Simulation summary

- Σ3 (112)[1-10] symmetric tilt grain boundary in bcc Nb: DFT-r2SCAN smallest Nb-Nb interatomic spacing 2.80 Å
- rs-GaN with 8.33 cation% Dy, zero external stress, random alloy modelled by one Ga44Dy4N48 SQS: DFT-PBEsol (remark: the same calculation in r2SCAN+rVV10 missed its lab check) ΔE relative to wurtzite 717.4 meV per formula unit
- amorphous In-Ga-Zn oxide (In:Ga:Zn = 2:1:1), Zn atom (neighbours O at 1.96, 2.00, 2.07 and 2.16 Å; H at 1.72 Å; nearest metal Zn at 2.81 Å; 1.72 Å from the defect) at interstitial H (charge -1; as H on metal; nearest metals Zn at 1.7 Å, Zn at 1.8 Å, In at 2.1 Å, In at 3.1 Å and In at 3.3 Å): DFT-r2SCAN (remark: not checked against measurements; a learned potential made the glass; usually not the lowest form at this charge; without the cell's charged background, about 0.2 eV higher per unit of positive charge; with the core hole its sign may differ) initial-state ΔBE(Zn 1s) vs. the Zn mean in the defect-free film 0.11 eV, Zn 1s binding energy shift without final-state effects, relative to the same atom in the absence of the defect -0.04 eV
- Si, Li_{i}–Zn_{Si} complex, spin magnetic moments of 1 and 0 μB in charge states 0 and -1, respectively: DFT-HSE06 (remark: such values missed their lab check) ħω_eff, charge state q = 0, along the 0/-1 configuration coordinate 23 meV, structural relaxation energy of the q = -1 state from the atomic positions of the q = 0 state 0.14 eV, Huang–Rhys S of the final charge state -1 after a vertical transition at the geometry of charge state 0 5.2, ħω_eff, charge state q = -1, along the 0/-1 configuration coordinate 28 meV, luminescence band width at 0 K for capture of an electron by the defect with charge 0 0.15 eV
- ZnInGaO4 in R3m, #160, Si_{Ga}, ordered host, defect charge +1, carrier scattering of phonons omitted, direction-averaged: r2SCAN + T-matrix and Boltzmann transport (remark: this method missed its lab check on dopants that give free carriers; the defect's scattering is probably a little low; the real, disordered material conducts heat much less well) κ_L at 300 K with 1 × 10¹⁷ defects/cm³ 24.8 W/(m·K), κ_lat(300 K) at a defect concentration of 1×10¹⁸ cm⁻³ 24.7 W/(m·K), lattice thermal conductivity κ_l (300 K, 1e19 defects/cm³) 24.6 W/(m·K), lattice heat conductivity for 1 × 10²⁰ defects per cubic centimetre at 300 K 23.4 W/(m·K), lattice thermal conductivity κ_L (300 K, 1e21 defects/cm³) 18.0 W/(m·K)
- gas-phase reaction WCl(OH)5 → WCl(OH)4 + OH: a collision-limit estimate on ωB97M-V//PBE0-D3(BJ) (remark: not checked against measurements) upper limit of log10 k∞ (k∞ in s⁻¹) at 200 °C -14.4, upper limit of log10 k∞ (k∞ in s⁻¹) at 300 °C -8.7, upper limit of log10 k∞ (k∞ in s⁻¹) at 400 °C -4.7
- clean (111) surface of copper, (cyclopentadienyl)tris(dimethylamido)hafnium adsorbed on a full inhibitor layer of iodoethane (bound by EtI → C2H5* + I*; 2.7 per nm²), less one molecule per cell,, at a gas pressure of 10 Pa, in a 1.48 nm² simulation cell: transition-state theory on r2SCAN+rVV10 (remark: not checked against measurements; with estimated vibrations) log10 θ_eq of the intact molecule at 250 °C, neglecting reactions -4.7
- YNiGe in Pnma, #62, DFT-r2SCAN optimised structure, b_0 < a_0 < c_0: r2SCAN + SOC specific Sharvin conductance, (001) plane 0.368 ×10¹⁵ S/m², specific Sharvin conductance, (100) plane 0.401 ×10¹⁵ S/m², specific Sharvin conductance, (010) plane 0.589 ×10¹⁵ S/m², specific Sharvin conductance, (110) plane 0.542 ×10¹⁵ S/m², specific Sharvin conductance, (101) plane 0.392 ×10¹⁵ S/m², specific Sharvin conductance, (011) plane 0.551 ×10¹⁵ S/m²
- pristine iridium (111) substrate, C atom (in C9H15Pt; bonded to H, 2 C and Pt; one of 2 alike) of the adsorbed product of the step Pt(MeCp)Me3 → C9H15Pt* + H* (Pt(MeCp)Me3 dissociates at a C-H bond of the ring's methyl), areal coverage of 0.98 per square nanometer: r2SCAN on r2SCAN+rVV10 geometries (remark: the product may have lower forms) ground-state q_Bader(C) -0.16 e, Bader charge of C with the core hole (hole charge included) -1.23 e, Bader electrons gained by the adsorbate upon core-hole creation (overestimates the charge transfer) 0.74
- a-Al2O3 with a surface OH coverage of 7.2 per nm², reaction O-[C4H12NSi]* + WCl5 → O-WCl4* + [C4H12NSi]Cl at a full inhibitor layer of bis(dimethylamino)dimethylsilane (bound by SiMe2(NMe2)2 + H* → SiC4H12N* + C2H7N; 1.8 per nm²), less one molecule per cell,, simulation cell cross-section 1.11 nm²: rev-vdW-DF2//r2SCAN+rVV10 (remark: not checked against measurements; an unconfirmed saddle; one patch of a glass that a learned potential made; other bonds change too; the slab has a lower form) apparent barrier (transition state vs. separated reactants) -0.86 eV, E_TS − E_IS, with the adsorbed state as initial state (IS) 0.83 eV
- Cu2O(100) with 5.6 bridging OH per nm² (a model of copper's native oxide) versus amorphous SiO2 with 4.1 OH per nm², initial uptake of MoCl5 after the inhibitor ethanol (100 Pa; a layer with a one-molecule gap in each cell wherever it stays), precursor at 10 Pa: transition-state theory on rev-vdW-DF2//r2SCAN+rVV10 (no better than guessing on published processes) (remark: this method missed its lab check on sticking probabilities; first steps on ideal surfaces, not a film's selectivity; one patch of a glass that a learned potential made; the limits are for a further step that takes 1 s or no time; the slab has a lower form; this approach missed its lab check on selectivity; uptake on oxidised Cu is rough) lower bound on log₁₀(r_Cu,ox/r_SiO2) for oxidized Cu at 250 °C 0.5, lower bound on log₁₀(r_Cu,ox/r_SiO2) for oxidized Cu at 400 °C 0.4, upper bound of the log10 uptake-rate ratio of oxidised Cu to SiO2 at 250 °C 1.7, upper bound of the log10 uptake-rate ratio of oxidised Cu to SiO2 at 400 °C 1.6
- Si-Si bond-breaking attack of OH⁻(aq) on the SiH2(OH)-Si(OH)3 cluster model of silicon, 3 added explicit waters, c(etchant) = 1 mol/L, along the associative path: r2SCAN-D4/SMD//B3LYP-D4 (remark: this method missed its lab check) free energy of activation ΔG_act (25 °C, max. rise from reactants or any prior minimum) 69.4 kJ mol⁻¹, log10 of the Eyring rate constant per bond (s⁻¹) at 25 °C and 1 M etchant 0.6
- β-Si3N4(0001) with 6.0 NH2 and 6.0 NH per nm², band of the rock of NH2 bonded to Si (the highest in wavenumber of 3 such; one mode per cell) at the reacting site after the step N-H* + Hf(NEtMe)4 → N-Hf(NEtMe)3* + HNEtMe, 1.5 nm² cell: rev-vdW-DF2 (remark: not checked against measurements; the product may have lower forms) surface-normal component of the infrared intensity per cell 1.4 km/mol
- gas-phase dissociative ionization e⁻ + Al(MeCp)Me2 → Al(MeCp)Me + CH3⁺ + 2 e⁻: B2GP-PLYP-D3(BJ)//ωB97X-D3(BJ) (remark: not checked against measurements) minimum energy thermochemically required for the reaction at 0 K 13.01 eV
- pristine ruthenium (0001) substrate, intact adsorbed SiCl4, areal coverage of 0.99 per square nanometer: r2SCAN on r2SCAN+rVV10 geometries (remark: at best metastable, as a reacted form is lower) work function of the adsorbate-covered surface 3.99 eV
- H2S on W(110) bearing a (2×1) half layer of O at threefold sites, adsorbed without dissociation, 0.88/nm²: r2SCAN+rVV10 (remark: at best metastable, as a reacted form is lower in r2SCAN+rVV10) Bader net charge on the adsorbed molecule or its fragments 0.07 e, Φ(with adsorbate) − Φ(without adsorbate) -0.58 eV
- gas-phase dissociative electron attachment e⁻ + AlBr3(NCMe) → AlBr3⁻ + MeCN, NCMe: acetonitrile: PBE0-D3(BJ)//ωB97X-D3(BJ) (remark: not checked against measurements) minimum energy thermochemically required for the reaction at 0 K -0.41 eV
- reaction Al(C2H5)(acac)* → Al(acac)* + C2H5* on Al/Co-terminated CoAl(110), acac: acetylacetonate: optB88-vdW//rev-vdW-DF2 (remark: the same calculation in rev-vdW-DF2 missed its lab check; the program warned about an electronic state) E_TS − E_IS, with the adsorbed reactant as initial state 0.83 eV
- C in Fd-3m, O on C's site, charge -1, 1 unpaired electron, no free-carrier scattering, 1e20 defects/cm³, 300 K, relaxation-time approximation: HSE06 (partly with r2SCAN force constants) + T-matrix and Boltzmann transport (remark: the same calculation in r2SCAN missed its lab check on dopants that give free carriers; leaves out scattering by the defect's spin or reorientation; rough, as its spin state depends on the k-points) ν at 50% cumulative κ_L 5.3 THz, cutoff phonon mean free path for 50% accumulation of κ_lat 2400 nm
- GaN, B_{Ga}–As_{N} complex, charge state 0: DFT-r2SCAN q_Bader(N) averaged over 3 atoms 2.1 Å from the defect center -1.74 e, q_Bader(Ga) averaged over 2 atoms 2.8 Å from the defect center 1.40 e, Q_Ga (Bader, single atom at r = 2.9 Å from the defect centre) 1.42 e, Q_Ga (Bader, single atom at r = 3.0 Å from the defect centre) 1.61 e, q_Bader(Ga) averaged over 4 atoms 3.2 Å from the defect center 1.61 e, Q_N (Bader, single atom at r = 3.2 Å from the defect centre) -1.61 e
- the reaction Cu(hfac)(vtms)* → Cu(hfac)* + vtms* on Al-terminated θ-CuAl2(001), hfac: hexafluoroacetylacetonate, vtms: vinyltrimethylsilane, SiC5H12: harmonic transition-state theory on optB88-vdW//rev-vdW-DF2 (remark: the same calculation in rev-vdW-DF2 missed its lab check on barriers; it probably has a faster way to split; only an estimate, as no saddle converged) log10(k_1/s⁻¹), forward step, T = 200 °C 3.7, log10(k_1/s⁻¹), forward step, T = 300 °C 5.5, log10(k_1/s⁻¹), forward step, T = 400 °C 6.8, log10(k_rev/s⁻¹) at 300 °C, per site at unit coverages -2.8, log10 of the reactive sticking coefficient at 300 °C 0.0
- α-cristobalite SiO2(101) surface with 4.9 single silanol groups per nm², band of the O-H stretch of hydrogen-bonded OH bonded to Si (one mode per cell) at the reacting site after the step Hf-O-H* + SiH3(NiPr2) → Hf-O-SiH3* + HNiPr2 (earlier: HfCl4 binds at O-H and loses Cl as HCl, then H2O replaces the grafted group's Cl with OH, releasing HCl (three times)), supercell cross-section 1.6 nm²: rev-vdW-DF2 (remark: not checked against measurements; the product may have lower forms) surface-normal component of the infrared intensity per cell 240 km/mol
- cubic In2O3, Cu_{In}, charge -1, spin 1/2, on the In site with 6 O at a mean 2.19 Å, about C2 symmetry, nucleus: In with 6 O at 2.11 to 2.22 Å, 3.4 Å from the atom with the most spin, mean of 2 alike: r2SCAN on HSE06 geometries (remark: the isotropic part lacks core polarization) ¹¹⁵In isotropic hyperfine constant -18.8 MHz, anisotropic ¹¹⁵In hyperfine interaction constant b (A∥ = a + 2b) 0.30 MHz
- H-covered AlN(000-1), reaction H* + H* → H2(g) (recombinative desorption) at two neighbouring top atoms (N-H and N-H), H on three top atoms in four, 1.00 nm² cell: rev-vdW-DF2//r2SCAN+rVV10 (remark: not checked against measurements; the path was followed in a higher electronic state) ΔE_rxn (adsorbed products, before desorption) 4.67 eV, energy of desorption of the gaseous product 0.05 eV